| formula | symmetry | system | functional | minimum interatomic distance r_min for Mg-Mg pairs [Å] | closest Mg···Ru contact [Å] | closest Mg···Al contact [Å] | minimum interatomic distance r_min for Ru-Ru pairs [Å] | closest Ru···Al contact [Å] | minimum interatomic distance r_min for Al-Al pairs [Å] |
|---|---|---|---|---|---|---|---|---|---|
| AlRu | Pm-3m, no. 221 | random substitution of ruthenium by magnesium, Ru-site fraction 24%, overall site fraction 11.8/100 | DFT (PBEsol) | 2.86 | 2.77 | 2.56 | 2.92 | 2.42 | 2.59 |